Calculated properties

| compound | system | method | remark | shortest bond from adsorbate H to surface Mo [Å] |
|---|---|---|---|---|
| SiHMe3 adsorbed on Mo(110), with half a layer of O in threefold hollows (2×1) | molecular adsorption, coverage 0.89 nm⁻² | rev-vdW-DF2 | at best metastable, as a reacted form is lower in r2SCAN+rVV10 | 2.00 |